DFT-r2SCAN run on Ba2Sr4AlSiO9F (I-4, no. 82) finished: heat of formation = -3.3 eV/atom
r2SCAN+rVV10 run on HfTe4 (P4/nbm, no. 125) finished: total magnetic moment per atom = 0.0 μB per atom
DFT-r2SCAN run on PdCu47Ge6 (P-6) finished: bulk modulus K = 156 GPa
the study of a defect (r2SCAN, against HSE06's band edges) run on BiIn(BO3)2 (R-3, no. 148), Be(B) finished: defect formation energy E_f (EF at midgap, most favorable chemical potentials) = 0.28 eV
r2SCAN+rVV10 run on MgInGaS4 (P4122), (111) surface finished: surface energy per unit area = 0.7 J/m2
DFT-r2SCAN run on BeTe (F-43m) finished: atomic volume = 23 A^3/atom
r2SCAN+rVV10 run on LiBeSb (P63mc) finished: calculated minimum direct band gap = 1.47 eV
DFT-r2SCAN run on Zr5Nb3N8 (Im-3m, no. 229) finished: heat of formation = -1.6 eV/atom
DFT-r2SCAN run on ordered MgTe0.2Se0.8 (I4/mmm, no. 139), (001) surface finished: surface energy per unit area = 0.2 J/m2
DFT-r2SCAN run on NaNbN2 (R32, no. 155) finished: heat of formation = -0.9 eV/atom
r2SCAN+rVV10 run on Pt2AuSe6 (C2/m, no. 12), neutral v(Se), Se-rich finished: E_f = 0.5 eV
PBEsol, for its lowest face run on La4IrCu2Si3HCl (R3m) finished: surface formation energy per unit area = 0.46 J/m2, work function = 3.39 eV
DFT-HSE06 run on Mg2Ta2Mo3N8 (Cmcm, no. 63) finished: calculated minimum direct band gap = 1.20 eV
DFT-r2SCAN run on Ca9In2O12 (P-1, no. 2) finished: elastic shear modulus = 71 GPa, Young's modulus = 176 GPa
r2SCAN+rVV10, with faces that a learned potential relaxed and DFT didn't run on K2MgSiS4 (I-42m, no. 121) finished: nanoparticle formation energy ΔEf at a size of 5 nm, using slab models relaxed only with a machine-learned interatomic potential = -1.301 eV/atom
DFT-HSE06 run on Cu3Ta7O19 (P63/m) finished: atomic volume = 12 A^3/atom
DFT-r2SCAN run on K4Cu2Te2S (C2/c) finished: mass density = 3.01 g/cc, E_hull (compound itself excluded from the hull) = 48 meV/atom, atomisation energy per atom = 2.97 eV/atom
DFT-r2SCAN run on Zr2VRe3 (R-3m), (10-14) surface finished: surface energy per unit area = 3.0 J/m2
a learned potential (on structures that it relaxed and DFT didn't) run on PbBe4TiO7 (P6_3mc, no. 186), ion: O, by: vacancy, directions: 1 finished: O vacancy migration barrier along the lowest-energy path (machine-learning potential) = 1.55 eV
DFT-r2SCAN run on BaLaPd2As2O2 (Pmma, no. 51) finished: total magnetic moment per atom = 0.0 μB per atom
DFT-r2SCAN run on Cr4GeS8 (I-4m2) finished: mass density = 3.72 g/cc, atomisation energy per atom = 4.07 eV/atom
r2SCAN+rVV10 run on Hg2Cd3TeS4 (I-4m2) finished: heat of formation = -0.5 eV/atom
DFT-r2SCAN run on ScHf5Pd16Si7 (P4/mmm, no. 123) finished: elastic shear modulus = 75 GPa, Young's modulus = 198 GPa
DFT-r2SCAN run on Hf2W3Re (R-3m, no. 166), (21-31) surface finished: work function Φ = 3.9 eV